DFT results

According to PBEsol, Ca$_{4}$ZnHg$_{3}$As$_{4}$ (space group P1, no. 1) has a transverse speed of sound in a polycrystal of 1.894 km/s and an elastic Debye temperature of 218.0 K.